At the GGA-PBEsol level, V_N^0 in Ca4In2N in I41/amd, tetragonal (28-atom supercell, referenced to the pure elements) shows a formation energy of 2.97 eV.